First-principles data

γ-InSe in space group R3m with Si on 2% of its In sites, N(Si) = 3.4×10²⁰ cm⁻³, layered bulk, q = 0 dopants in a periodic supercell, site adjacent to 3 Se and 1 In on the −z side of its layer, cell fixed at the host r2SCAN+rVV10 lattice, dopant site 3m, spin-orbit coupling not included; LAK on r2SCAN+rVV10 geometries (remark: the same calculation in HSE06 missed its lab check; another form is close in energy, and other methods may prefer it; the sampled k-points may miss some valleys); rise of the absorption edge (undoped host with as many electrons in jellium): 0.695 eV; optical effective mass (undoped host with as many electrons in jellium): 0.321 m_e; unscreened plasma energy (undoped host with as many electrons in jellium): 1.21 eV